Simulation summary

wurtzite ZnO (P63mc), Pb on Zn's site, charge +1, spin 1/2, about C3v symmetry by DD-PBE0 on HSE06 geometries → net unpaired spin on all oxygen atoms combined 0.76 electrons, net unpaired spin on all lead atoms combined 0.22 electrons, net unpaired spin on all zinc atoms combined 0.03 electrons
gaseous RhOI, name: iodooxorhodium by binary-encounter-Bethe (BEB) theory on G0W0 levels//ωB97X-D3(BJ) (remark: not checked against measurements) → total ionisation cross section σ_ion for 10 eV electrons 0.191 Å², total ionisation cross section σ_ion for 12 eV electrons 1.22 Å², total ionisation cross section σ_ion for 15 eV electrons 3.12 Å², total ionisation cross section σ_ion for 20 eV electrons 5.94 Å², total ionisation cross section σ_ion for 30 eV electrons 9.50 Å², total ionisation cross section σ_ion for 50 eV electrons 12.1 Å²
Mg and Ti co-doped wurtzite AlN (8.33% and 8.33% of cation sites, respectively), (0001) epitaxial film, biaxial strain of -2%, alloy modelled by one Al40Mg4Ti4N48 SQS, spatially uniform P reversal passing through hexagonal BN-like layers by DFT-r2SCAN (remark: not checked against measurements) → polarization reversal barrier 481.3 meV per formula unit, reaction energy of polarization switching, E_final − E_initial, without dopant rearrangement 5.8 meV per formula unit, switched charge density along c divided by two (Ps) 139.1 μC cm⁻²
Ge(111) surface with each topmost Ge atom bonded to one H atom, etch step (*Ge)SiH3 + HCl(g) → *GeH + SiH3Cl(g) (HCl breaking the last Si-Ge back bond), A_cell = 1.25 nm² by rev-vdW-DF2//r²SCAN+rVV10 (remark: not checked against measurements) → pre-reaction adsorption energy (negative = favorable) -0.18 eV, ΔE_rxn with reactants and products at infinite separation -0.40 eV, reaction energy before product desorption (relative to isolated reactants) -0.60 eV, energy required to desorb the volatile reaction product 0.21 eV
AlN, point defect Au_Al, charge 0, spin 1, about C1 symmetry, nucleus: Al with 4 N at 1.86 to 1.89 Å, 3.25 Å from the atom with the most spin by DD-PBE0 on HSE06 geometries (remark: the isotropic part lacks core polarization) → isotropic component of the aluminum-27 hyperfine interaction -7.92 MHz, axial part b of the aluminum-27 hyperfine interaction (A∥ = A_iso + 2b) 0.26 MHz
reaction Mo(CH3C(O)CC(CH3)O)(acac)* → Mo(acac)* + CH3C(O)CC(CH3)O* on Mo(110) precovered with 11.4 O per nm², 1.75 nm² cell, acac: acetylacetonate by rev-vdW-DF2 (remark: this method missed its lab check on clean surfaces' barriers; the layer rearranges into a higher form than its reference, and a lower one may exist; an adsorbed state may be short-lived; the layer has a lower arrangement that the search missed; the barrier may be too low, as DFT didn't follow the whole path) → reaction barrier measured from the adsorbed reactant 1.35 eV
fluorinated (-111) surface of monoclinic HfO2 with 18.3 F atoms per nm², C atom (bonded to 2 H, C and Zn; C-C 1.53 Å, C-Zn 1.96 Å) of intact adsorbed ZnEt2, adsorption density 0.76 nm⁻² by PBEsol ΔSCF on r²SCAN+rVV10 geometries (remark: its lab check passed, but had no case like this; the surface is metastable, as it has a lower form; a bond of the surface opens) → C 1s core ionization energy (relative to the vacuum level of the surface with no adsorbate, calibrated using one experimental peak) 289.72 eV
freestanding ZnO thin film with (0001) orientation and 7 cation layers derived from the wurtzite structure (P63mc), 2×2 cell, 2 pairs of OH⁻ (+ face) and H⁺ (− face), 1 Zn → Ca per 36 Å² cell, dopants in the outermost cation plane at the + face by r²SCAN on r²SCAN+rVV10 geometries (remark: not checked against measurements; sensitive to the arrangement of H) → ΔE_vac(doped) − ΔE_vac(undoped) with ΔE_vac taken as positive minus negative polar face 0.42 eV
the reaction Al(C2H5)2(dmap)* → Al(C2H5)(dmap)* + C2H5* on Al/Cu-terminated η2-CuAl(001) (axes b < c < a), dmap: 1-dimethylamino-2-propoxide by harmonic transition-state theory on RPBE//rev-vdW-DF2 (remark: the barrier may be too low, as DFT didn't follow the whole path; the barrier may be far too high, as the path may not begin at the reactant's lowest pose) → log10 of the forward rate constant in s⁻¹ at 200 °C 9.2, log10 of the forward rate constant in s⁻¹ at 300 °C 10.0, log10 of the forward rate constant in s⁻¹ at 400 °C 10.5, common logarithm of the rate constant of the back reaction in s⁻¹ per site, at 300 °C and unit coverages 4.4, common logarithm of the reaction probability per molecule striking the surface from the gas at 300 °C -7.2
migration of the complex of substitutional Co and a vacancy on Ni sites along the Σ3 (111) symmetric tilt grain boundary about [1-10] in CsCl-structured NiAl by DFT-r2SCAN (remark: not checked against measurements) → point-defect segregation energy from bulk NiAl (negative if exothermic) -0.32 eV
RhAl (#221), V_Rh–Br complex by DFT-r2SCAN (remark: not checked against measurements; the small cell strains the interstitial, raising its energy) → log₁₀ cv for 50% Br trapping at 100 °C (cv in vacancies per host atom) -71.0, log₁₀ cv for 50% Br trapping at 400 °C (cv in vacancies per host atom) -39.4, log₁₀ cv for 50% Br trapping at 800 °C (cv in vacancies per host atom) -24.8
a shorted capacitor of polar (Pca21) Hf0.5Zr0.5O2 (111) between Pt(111) electrodes, 6 cation planes thick, ordered alloy, fcc Pt strained to fit the film, abrupt single-domain model, polarization counted from cubic fluorite, with La in place of all the outermost cations and 1/2 O removed for each outermost cation at its top interface, polarized away from the top interface by HSE06 band edges on the r²SCAN+rVV10 line-up (remark: this method missed its lab check) → electron barrier Φe at the interface with negative bound polarization charge 3.77 eV, electron injection barrier at the electrode to which the polarization points 2.76 eV, Φp (P pointing away from the interface) 1.87 eV, EF − EV at the interface that the polarisation points towards 2.89 eV
reconstructed amorphous SiO2 with F, one impact of a neutral 15 eV Ar atom, incident along the normal, aimed at a point 0.1 Å from the highest atom, which is F, on a line that passes 0.10 Å from F 0.8 Å above the top and 1.02 Å from Si 0.4 Å below the top, slab at 0 K by r²SCAN molecular dynamics (remark: the total energy wasn't well conserved; one trajectory, not a mean; a learned potential made the glass) → final Ek(remaining atoms) at t = 702 fs 1.82 eV, ΔE_pot(t_end = 702 fs) 5.25 eV, energy dissipated by the damping representing the surrounding solid by the end of the 702 fs run 8.61 eV
a 5-atom Au cluster on bare InP(110), lowest form found, unreacted with the surface by r²SCAN+rVV10 (remark: this method missed its lab check; may include a change of the surface itself; rests on an intact structure that is metastable against reacting with the surface; the flat form isn't level) → energy released per atom when isolated adatoms aggregate into the cluster (positive if exothermic) 0.59 eV, adatom detachment energy (one atom, final state an isolated adatom) 0.63 eV, E_form per atom (vs. bulk metal) 0.61 eV, E_bind per atom, free-atom reference (positive = stable) 3.21 eV, energy required to break up into separate 3- and 2-atom clusters on the surface 0.25 eV
ZnEt2 adsorbed on fluorinated α-Al2O3(0001), with 5.1 terminal F and 5.1 bridging F per nm², not dissociated, surface concentration 0.73E14 cm-2 by r²SCAN+rVV10 (remark: not checked against measurements; at best metastable, as a reacted form is lower in r2SCAN+rVV10; a bond of the surface opens) → binding energy to the surface (negative if bound) -0.82 eV
(110)-oriented RuO2 with a clean surface, etch step CCl4(g) → CCl3 (on 1 Ru) + Cl (on 1 Ru), where the CCl3 is held only through its Cl, with no bond from its C to the surface (CCl4 breaking its C-Cl bond), 1.18 nm² slab cell by rev-vdW-DF2//r²SCAN+rVV10 (remark: not checked against measurements; a far lower form of the product probably exists; its electronic state is in doubt; r2SCAN+rVV10's magnetism here may be an artefact) → energy of reaction, separated reactants to product -0.76 eV
amorphous In-Ga-O with In:Ga = 1:1, O atom (bonded to 2 In and 1 Ga; 2.73 Å from the defect) at interstitial H (charge -1; as a hydroxyl; nearest metals Ga at 2.4 Å, In at 2.7 Å, In at 2.8 Å, Ga at 3.0 Å and Ga at 3.1 Å) by DFT-r2SCAN (remark: not checked against measurements; a learned potential made the glass; it may ionize in a larger cell; metals trap two of the electrons, and in HSE06 such forms are almost never as stable as charge +1; without the cell's charged background, about 0.2 eV higher per unit of positive charge; with the core hole its sign may differ) → initial-state O 1s binding energy relative to the average for oxygen in the defect-free film -0.31 eV, defect-induced initial-state shift in the O 1s binding energy of the same atom 0.16 eV
ZrSiO4 (#141), N_O–V_O, charge 0, spin 1/2, about Cs symmetry, nucleus: N with 1 Si at 1.64 Å and 2 Zr at 2.11 to 2.12 Å, part of the defect, 1.64 Å from the atom with the most spin by DD-PBE0 on HSE06 geometries (remark: this charge is never the stable one) → a_iso(¹⁴N) 14.8 MHz, dipolar hyperfine coupling T of ¹⁴N (A∥ = A_iso + 2T) 6.28 MHz, ¹⁴N nuclear quadrupole coupling constant 1.12 MHz, atomic spin population (Voronoi partitioning) 0.109 electrons
O diffusion along the metastable form of the coincidence interface of Mo(110) with two sheets of graphene, matched at 16:22 surface cells, rotated by 6.2°, graphene strained by -0.1% and -2.6% by rev-vdW-DF2 (remark: the same calculation in r2SCAN missed its lab check; an idealized interface; the clean interface may be only metastable) → excess energy of O on a substitutional site over the most favorable O configuration there 0.86 eV
solid Mn(hfac)2(H2O)2, ordered representation of a disordered molecular crystal, in space group C2/c, primitive cell containing 2 formula units by PBE0-D4//rev-vdW-DF2 (remark: the same calculation in rev-vdW-DF2 missed its lab check on differences between like compounds) → static-lattice sublimation energy 171.5 kJ/mol, enthalpy of sublimation at 298 K, estimated as the static sublimation energy minus 2RT 166.5 kJ/mol, static sublimation energy (D4 dispersion term only) 106.3 kJ/mol
fluorinated rutile GeO2(110), with 5.6 terminal F and 5.6 bridging F per nm², etch step *GeF + HF(g) → *GeF-F + H (on 1 O) (HF splitting its H-F bond), 1.07 nm² cell by r²SCAN+rVV10 (remark: other bonds change too; sensitive to the slab's thickness) → Ge-F distance at the transition state (a bond that the reaction forms) 1.99 Å, scissile F–H bond length in the transition structure 1.03 Å, lower bound for the imaginary wavenumber at the transition state 263 cm^-1
ordered Mg0.75Cd0.25Te (#215), point defect Be_Mg, ordered phase of the alloy by r²SCAN+rVV10 → net atomic charge of Be from Bader analysis, defect charge state 0 1.57 e
all-amorphous ZrO2-on-Al2O3 stack, Al atom (bonded to 3 O at 1.81 to 1.82 Å and 1 Zr at 2.89 Å; 1.6 Å from the defect's centre; 1.2 Å into the amorphous Al2O3 from the interface) at an O vacancy (charge 0; 0.5 Å into the amorphous Al2O3 from the interface) in a stack by PBEsol ΔSCF on HSE06 geometries (remark: atoms' shifts narrowly missed their lab check; one small model of the interface; the frozen core made Al's shifts 12% off in test molecules) → Al 2p chemical shift from the average binding energy in the bulk-like region of the amorphous Al2O3 in the absence of the defect -1.38 eV, initial-state component of the Al 2p binding-energy shift, referenced to the average peak position inside the pristine a-Al2O3 -0.57 eV, final-state term in ΔEB(Al 2p), taking the interior mean of the defect-free amorphous Al2O3 as zero -0.81 eV
Si2N2O (Cmc21), P on Si's site next to P on Si's site, charge +1, spin 1/2, about C1 symmetry, nucleus: N with 1 P at 1.66 Å and 2 Si at 1.75 to 1.76 Å, 4.69 Å from the atom with the most spin by r²SCAN on HSE06 geometries (remark: this charge is never the stable one) → ¹⁴N nuclear quadrupole coupling constant -3.01 MHz, atomic spin population (Voronoi partitioning) 0.024 electrons
polar o-Hf0.75Zr0.25O2 with 3.12% of the cations replaced by Ca and 1.56% of the O sites left vacant as compensation, zero pressure, one Hf23Zr8CaO63 SQS by DFT-r2SCAN → mean static relative permittivity at constant strain 22.5, εa at fixed strain (static, long axis) 19.8, κ along b (static, fixed strain) 23.9, polar-axis (c) static dielectric constant, strain-clamped 23.8
GaAlAs2 in the P-4m2 structure with 12.5% Mg occupancy of the Al sublattice (1.4×10²¹ cm⁻³), neutral dopants arranged periodically in an ordered alloy, fixed undoped r2SCAN cell, without spin-orbit interaction by HSE06 on r²SCAN geometries (remark: not checked against measurements) → energy of the zone-centre electron valley measured from the conduction-band edge, without doping 0.049 eV, change from undoped to doped in the band-edge-referenced energy of the conduction valley at k = 0 -0.012 eV, separation above the conduction band edge of the valley at 0.94 of the way from Γ to M, undoped host 0.254 eV, doped-minus-undoped energy of the conduction valley at 0.94 of the way from Γ to M relative to the conduction band edge 0.022 eV
GaN, point defect Ir_Ga, charge -1, spin 3/2, about C3v symmetry, nucleus: Ga with 4 N at 1.91 to 1.95 Å, 3.25 Å from the atom with the most spin, mean of 3 alike by PBEsol on HSE06 geometries (remark: the isotropic part lacks core polarization) → Fermi contact term for ⁶⁹Ga 7.84 MHz, dipolar hyperfine coupling T(⁶⁹Ga) (A∥ = A_iso + 2T) -0.81 MHz
Si-O cleavage in Si(CF3)(OH)2-OSiH3, a model cluster for a low-k film or a monolayer of silane, by HF(aq) accompanied by H3O⁺, associative mechanism, 3 additional explicit waters, preformed etchant complex at 1 mol/L by ωB97M-V/C-PCM//B3LYP-D4 (remark: this method missed its lab check) → maximum Gibbs energy rise from the reactants or any minimum to a later transition state at 25 °C 48.2 kJ/mol, log10 of the reaction rate per bond in 1/s from the Eyring equation at 25 °C with the preassociated etchant complex at 1 M 4.3
amorphous In-Zn-O with In:Zn = 1:1, In atom (bonded to 6 O; 3.99 Å from the defect) at an O vacancy (charge 0; the missing O was bonded to 1 In and 2 Zn; nearest metals Zn at 1.4 Å, Zn at 1.7 Å, In at 1.9 Å, Zn at 3.4 Å and Zn at 3.5 Å) by DFT-r2SCAN (remark: such values missed their lab check, which had only other elements; a learned potential made the glass; the sign means little, as η is near 1) → ¹¹⁵In quadrupolar coupling constant C_Q 159 MHz, quadrupolar asymmetry parameter ηQ 0.95
Si(100)-(2×1), with one H on each dimer atom, C atom (in C5H7CuO2; bonded to H and 2 C) of the adsorbed product of the step Si-H* + Cu(acac)2 → Si-Cu(acac)* + Hacac, coverage 0.85 per nm² by r²SCAN on r²SCAN+rVV10 geometries (remark: the product may have lower forms) → C Bader charge (ground state) -0.04 e, final-state partial charge on C from Bader analysis, including the charge of the core hole -1.29 e, number of electrons gained by the adsorbate on core-hole formation from Bader analysis, which overestimates the charge transfer 0.24
(010)-oriented β-Ga2O3 with a hydroxylated surface, 5.8 terminal and 5.8 bridge-bonded OH per nm², reaction O-SnMe3* + H2O → O-SnMe2(OH)* + CH4 (co-reactant's ligand exchange; following O-H* + SnMe4 → O-SnMe3* + CH4; the grafted Sn is bonded to one O of the surface), in-plane supercell area 1.37 nm² by transition-state theory on HSE06-D3(BJ)//r²SCAN+rVV10 (remark: r2SCAN+rVV10 missed its lab check on barriers) → decadic logarithm of the rate per available site in 1/s, from the gas phase over the barrier, at 1 Torr and 100 °C -7.3, decadic logarithm of the rate per available site in 1/s, from the gas phase over the barrier, at 1 Torr and 200 °C -5.6, decadic logarithm of the rate per available site in 1/s, from the gas phase over the barrier, at 1 Torr and 300 °C -4.5, decadic logarithm of the rate per available site in 1/s, from the gas phase over the barrier, at 1 Torr and 400 °C -3.7, log10(k/s⁻¹) from the adsorbed state at 100 °C -6.0, log10(k/s⁻¹) from the adsorbed state at 200 °C -2.2
tetragonal SrTiO3 (I4/mcm), Mo on Ti's site, charge +1, spin 1/2, about C1 symmetry, nucleus: O with 1 Mo at 1.89 Å, 1 Ti at 2.10 Å and 2 Sr at 2.72 to 2.73 Å, 1.89 Å from the atom with the most spin by DFT-HSE06 (remark: some of the distortion may be the host's own) → l = 1 component of the spin population in the atom's PAW sphere -0.018 electrons